Task: estimate the RPBE//rev-vdW-DF2 result for the elementary step Al(N(CH₃)₂)3* + TaCl₅* → Al(N(CH₃)₂)3Cl* + TaCl₄* over Al₃Ta(110) with Al termination (remark: this method puts whole depositions too far uphill; the program warned about an electronic state).
Answer: reaction energy for separately adsorbed reactants and products -0.43 eV